Calculated properties

| crystal | system | theory | remark | anion vertical detachment energy (the anion is rearranged) [eV] |
|---|---|---|---|---|
| gaseous Sn(OH)(dmap) | name: (1-dimethylamino-2-propoxo)(hydroxo)tin | ωB97M-V//ωB97X-D3(BJ) | not checked against measurements; the ion is at best metastable | 1.12 |